First-principles data

formula, symmetry, system, functional, remark, result
cubic Y2O3, Ia-3, "complex formed by a N-on-O substitution and a Si-on-Y substitution, charge 0, C1 symmetry, local vibrational mode: the 3rd highest of 4", r2SCAN, -, angle of the motion from a ⟨110⟩ direction (for the defect's Si) 8 degrees
Pd at the Σ9 (111)/(-1-15)[1-10] ATGB of fcc Cu, -, "solute on the Cu site 1.0 Å away from the interface plane, boundary area of 1.00 nm² per solute atom", r2SCAN, this method missed its lab check, segregation energy from a substitutional site in bulk Cu (negative if bound) -0.17 eV
"ZrSSe on HfSe2 with the Se plane at the interface (Se-Zr-S upward), midway between AbC AcB and AbC BaC stacking", -, "bottom-up stacking notation, uppercase anions, strained into a commensurate 1×1 cell", rev-vdW-DF2, not checked against measurements; sensitive to the choice of valence shells, energy relative to AbC AcB stacking 13.37 meV per unit cell; interlayer spacing between the facing atomic planes 3.180 Å
wurtzite AlN, P63mc, "complex formed by a B-on-Al substitution and the N self-interstitial, charge +3, Cs symmetry, local vibrational mode: the 3rd highest of 5, shared by the defect's N and B", PBEsol at r2SCAN's lattice, the structure may be metastable in r2SCAN, harmonic wavenumber 1205 cm-1